DFT results

Compound	Space group	System	lab value	Theory	Remark	Result
tetragonal Y₅Ga	P4/mmm	-	-	SevenNet-0 (machine-learned potential)	-	enthalpy of formation -0.21 eV/atom
orthorhombic RuSi	Pnma	with the lattice vectors of NiSi	-	MACE-MPA-0 (machine-learned potential)	-	lowest zone-center optical phonon frequency (negative if imaginary) 148.7 cm-1
cubic Ti₆AuPd	Pm3̄	-	-	PET-OMAD-S (machine-learned potential)	-	bulk modulus K 134 GPa
tetragonal Mg₃Hg₃S₄Se₂	P4mm	-	-	BEEF-vdW	-	enthalpy of formation -0.60 eV/atom
rhombohedral NaAgF₆	R3̄	-	-	DFT (LDA)	-	bulk modulus K 38 GPa
orthorhombic CrWN₂	Pmm2	-	-	DFT (LDA)	-	V/N 8.9 Å³ per atom
rhombohedral NaAgYInI₆	R3	-	-	SCAN+rVV10	-	calculated energy gap 2.63 eV
tetragonal MgIn₂SnAs₄	I4̄2m	at a pressure of 2 GPa	-	hybrid DFT (HSE06)	without LO-TO splitting	top zone-centre optical mode 305 cm-1
YNiIn	P-62m	-	-	DFT (r2SCAN)	-	average DOS within approximately ±0.2 eV of the Fermi level 0.755 states/eV per atom
trigonal SiGe₄C	P3m1	at a pressure of 1.5 GPa	-	GFN1-xTB (tight binding)	without LO-TO splitting	top zone-centre optical mode 529 cm-1
TaMoN	P4/nmm	-	-	TPSS	-	enthalpy of formation -0.81 eV/atom
tetragonal Fe₅SiAs	P4/mmm	under biaxial strain of -3% in the (001) plane, other dimensions fixed	-	hybrid DFT (HSE06)	-	net spin moment 1.86 μ_B/atom
tetragonal CsRbGeBr₄	I4mm	-	-	DFT (LDA)	-	hole eff. mass (directional harmonic avg.) 0.164 m₀
cubic HgTe	F4̄3m	(001) biaxial strain, ε = -2.4%	unstrained HgTe (F-43m): band gap 0.0 eV (300 K)	CAM-B3LYP	-	calculated lowest direct band-gap energy E_dir 2.127 eV; E_strain 7.781 meV per atom; average in-plane stress (tensile positive) -1.352 GPa
tetragonal HfZrMoPt	P4mm	-	-	DFT-PBEsol	-	V/N 17.8 Å³ per atom
PbSi2CGe2	P3m1	+3% biaxial strain in the (11-20) plane	-	r2SCAN+rVV10	-	V/N 21.2 Å³ per atom